RbNa2Cu3As2 in R-3m by r²SCAN → pressure coefficient of the band gap dE_g/dP -70.6 meV/GPa, theoretical bandgap volume deformation potential αV 1.94 eV, theoretical direct band gap deformation potential ∂Eg,dir/∂ln V 1.94 eV, bulk modulus of elasticity 27.4 GPa
monoclinic NbOI2 in C2 by r²SCAN+rVV10 → pressure coefficient of the band gap dE_g/dP -54.4 meV/GPa, theoretical bandgap volume deformation potential αV 1.30 eV, theoretical direct band gap deformation potential ∂Eg,dir/∂ln V 1.31 eV, bulk modulus of elasticity 23.9 GPa
La2NiGeO6 in P21/c by r²SCAN+U → pressure coefficient of the band gap dE_g/dP 6.7 meV/GPa, theoretical bandgap volume deformation potential αV -1.12 eV, theoretical direct band gap deformation potential ∂Eg,dir/∂ln V -1.10 eV, fractional change in magnetic moment per fractional change in volume 0.03, bulk modulus of elasticity 167 GPa
RbNdTe4 in P4/nbm by r²SCAN+rVV10 (remark: 4f levels left out) → pressure coefficient of the band gap dE_g/dP -22.7 meV/GPa, theoretical bandgap volume deformation potential αV 0.63 eV, theoretical direct band gap deformation potential ∂Eg,dir/∂ln V 1.46 eV, bulk modulus of elasticity 27.7 GPa
triclinic Mn3Fe2TiP6O24 in P1 by r²SCAN+U → pressure coefficient of the band gap dE_g/dP 0.6 meV/GPa, theoretical bandgap volume deformation potential αV -0.08 eV, fractional change in magnetic moment per fractional change in volume 0.18, bulk modulus of elasticity 131 GPa
hexagonal Ga2O3 in P63/mmc by r²SCAN → pressure coefficient of the band gap dE_g/dP 43.3 meV/GPa, theoretical bandgap volume deformation potential αV -9.28 eV, theoretical direct band gap deformation potential ∂Eg,dir/∂ln V -9.28 eV, bulk modulus of elasticity 214 GPa; vs lab value: Ga2O3 (β, C2/m): bulk modulus = 185 GPa (298 K, Voigt average of measured single-crystal stiffnesses)
orthorhombic NOF in P212121 by r²SCAN+rVV10 → pressure coefficient of the band gap dE_g/dP -151 meV/GPa, theoretical bandgap volume deformation potential αV 1.67 eV, theoretical direct band gap deformation potential ∂Eg,dir/∂ln V 1.20 eV, bulk modulus of elasticity 11.0 GPa
monoclinic Sb2S3 in P21/c by r²SCAN+rVV10 → pressure coefficient of the band gap dE_g/dP -227 meV/GPa, theoretical bandgap volume deformation potential αV 3.59 eV, theoretical direct band gap deformation potential ∂Eg,dir/∂ln V 4.24 eV, bulk modulus of elasticity 15.8 GPa; vs lab value: Sb2S3 (Pnma): pressure slope of the gap = -70 meV/GPa, bulk modulus = 26.9 GPa
KTmS2 in R-3m by r²SCAN (remark: 4f levels left out) → pressure coefficient of the band gap dE_g/dP -46.7 meV/GPa, theoretical bandgap volume deformation potential αV 2.32 eV, theoretical direct band gap deformation potential ∂Eg,dir/∂ln V 2.25 eV, bulk modulus of elasticity 49.6 GPa
RbAu(IO3)4 in C2 by r²SCAN → pressure coefficient of the band gap dE_g/dP 7.8 meV/GPa, theoretical bandgap volume deformation potential αV -0.16 eV, theoretical direct band gap deformation potential ∂Eg,dir/∂ln V -0.51 eV, bulk modulus of elasticity 20.2 GPa
orthorhombic NiMg14CaO16 in Pmmm by r²SCAN+U → pressure coefficient of the band gap dE_g/dP 6.0 meV/GPa, theoretical bandgap volume deformation potential αV -0.98 eV, fractional change in magnetic moment per fractional change in volume 0.02, bulk modulus of elasticity 163 GPa
monoclinic NaC6O2Br4 in P21/c by r²SCAN+rVV10 → pressure coefficient of the band gap dE_g/dP -44.6 meV/GPa, theoretical bandgap volume deformation potential αV 0.72 eV, theoretical direct band gap deformation potential ∂Eg,dir/∂ln V 0.73 eV, fractional change in magnetic moment per fractional change in volume 0.95, bulk modulus of elasticity 16.1 GPa